DFT results

[HSE03] lead titanium oxide (PbTiO₃) (R3m): computed band gap = 3.09 eV